Q: What does r²SCAN give for Ca$_2$PdPt$_2$ in Immm, #71?
A: The mean Bader charge (Ca) is 1.40 e, the mean Bader charge (Pd) is -0.58 e and the mean Bader charge (Pt) is -1.11 e.

Task: estimate the r²SCAN result for V4Ge2C in Pbam.
Answer: mean Bader charge (V) 0.98 e, mean Bader charge (Ge) -1.01 e and mean Bader charge (C) -1.88 e